{"compound": "monoclinic Zr5HfN6", "space_group": "Cm, #8", "system": "-0.8% (001) biaxial strain", "method": "DFT (PBEsol)", "density of states within about 0.4 eV of the Fermi level [states/eV per atom]": 0.253, "energy relative to the unstrained cell [meV/atom]": 2.609, "mean in-plane stress, positive in tension [GPa]": -4.379}
{"compound": "monoclinic Al3Cu3MoNb", "space_group": "Pm, #6", "system": "+3% [100]/[010] shear strain", "method": "SCAN", "density of states within about 0.4 eV of the Fermi level [states/eV per atom]": 0.512}
{"compound": "tetragonal Ni4PtRuSi6", "space_group": "I-42m, #121", "method": "DFT (PBEsol)", "density of states within about 0.4 eV of the Fermi level [states/eV per atom]": 0.488}
{"compound": "orthorhombic Cd2Pb4Se4TeS", "space_group": "Amm2, #38", "method": "RPBE", "remark": "doubtful", "density of states within about 0.4 eV of the Fermi level [states/eV per atom]": 0.046}
{"compound": "hexagonal WHfN2", "space_group": "P-6, #174", "system": "+1.6% (0001) biaxial strain", "method": "DFT (PBE)", "density of states within about 0.4 eV of the Fermi level [states/eV per atom]": 0.168, "energy relative to the unstrained cell [meV/atom]": 10.81, "mean in-plane stress, positive in tension [GPa]": 9.199}
{"compound": "orthorhombic Ga4Ta2ScYAs4", "space_group": "C222, #21", "system": "uniaxial strain ∥ [100]: +2%, transverse dimensions constant", "method": "DFT (PBE)", "density of states within about 0.4 eV of the Fermi level [states/eV per atom]": 0.438}
{"compound": "trigonal Nb3SnPb2O9", "space_group": "P-3m1, #164", "system": "-0.8% (0001) biaxial strain", "method": "r2SCAN meta-GGA", "density of states within about 0.4 eV of the Fermi level [states/eV per atom]": 0.359, "energy relative to the unstrained cell [meV/atom]": 0.355, "mean in-plane stress, positive in tension [GPa]": -0.522}
{"compound": "orthorhombic Sn2Cu12SiGe", "space_group": "Fmm2, #42", "method": "r2SCAN meta-GGA", "density of states within about 0.4 eV of the Fermi level [states/eV per atom]": 0.248}
{"compound": "monoclinic Ni4Pt4Ge3Si5", "space_group": "Pm, #6", "system": "uniaxial [010] strain of +3.6%", "method": "DFT (PBE)", "density of states within about 0.4 eV of the Fermi level [states/eV per atom]": 0.287}
{"compound": "hexagonal ReMo2WSe8", "space_group": "P-6m2, #187", "method": "DFT-LDA", "density of states within about 0.4 eV of the Fermi level [states/eV per atom]": 0.259}
{"compound": "trigonal HfSi5C5Sn", "space_group": "P3m1, #156", "system": "at 15 gigapascals", "method": "r2SCAN meta-GGA", "remark": "doubtful", "density of states within about 0.4 eV of the Fermi level [states/eV per atom]": 0.170}
{"compound": "monoclinic Hf4CN3", "space_group": "C2/m, #12", "system": "C2/m chemical order, 42% hetero-pairs", "method": "r2SCAN meta-GGA", "density of states within about 0.4 eV of the Fermi level [states/eV per atom]": 0.243, "energy relative to the C2/m order with 46% unlike pairs [meV/atom]": 6.504}
{"compound": "monoclinic Zr6CN5", "space_group": "C2/m, #12", "method": "LDA (VWN)", "density of states within about 0.4 eV of the Fermi level [states/eV per atom]": 0.299}
{"compound": "rhombohedral FeMn2Te3", "space_group": "R32, #155", "method": "WC", "density of states within about 0.4 eV of the Fermi level [states/eV per atom]": 1.035, "spin polarisation near the Fermi level [%]": -41.32, "largest spin moment on one atom [μB]": 3.574}
{"compound": "monoclinic Mo2TiWTe8", "space_group": "Pm, #6", "system": "(010) plane strained biaxially by +4.5%, remaining dimensions unchanged", "method": "PBE+D3(BJ)", "density of states within about 0.4 eV of the Fermi level [states/eV per atom]": 0.513, "mean in-plane stress, positive in tension [GPa]": 4.333}
{"compound": "orthorhombic TiW2HfO8", "space_group": "Cmmm, #65", "system": "uniaxial [001] strain of +0.5%", "method": "r2SCAN+rVV10", "density of states within about 0.4 eV of the Fermi level [states/eV per atom]": 0.378}